Computed values

compound & method & remark & result \\
\hline
non-crystalline Co–P (83 at.% Co and 17 at.% P) & r²SCAN & a learned potential made the glass & density 8.268 g/cm³; formation energy -0.0670 eV/atom \\
Sb–Te–Se glass (23 at.% Sb, 40 at.% Te and 37 at.% Se) & HSE06 & a learned potential made the glass & calculated gap without tail states 1.19 eV \\